Within PBEsol ΔSCF on r²SCAN+rVV10 geometries, a surface Hf atom (bonded to 6 O, and to N of the adsorbate; 3.3 Å below the adsorbate-free surface's top heavy atom) beside intact adsorbed 1,2,4-triazole on a-HfO₂ with OH coverage of 6.7 nm⁻² (coverage 0.84 per nm²) (remark: its lab check passed, but had no case like this; one small patch, and a learned potential made the glass; its calibration, in a metal, may not carry over; less sure for a transition metal in a compound) is found to have a Hf 4f7/2 BE (vs. E_vac of the adsorbate-free surface, one-point calibration to experiment) of 20.46 eV.